Calculated properties

Calculations on Ir on the Ti site (IrTi) in rutile titanium dioxide (charge +3, spin 1, about D2h symmetry, nucleus: Ti with 6 O at 1.84 to 2.10 Å, 3.08 Å from the atom with the most spin, mean of 2 alike) with DFT-HSE06 (remark: hardly checked against measurements for such a metal; the ground state is unsure) yield an isotropic ⁴⁷Ti hyperfine coupling a of -4.83 MHz and an axial ⁴⁷Ti hyperfine coupling b (A∥ = a + 2b) of -1.05 MHz.